## trigonal LaY$_2$Ga$_6$ (space group P$\bar{3}$1m, No. 162)
HSE results
DOS near E$_F$ (about ±0.4 eV): 0.346 states/eV per atom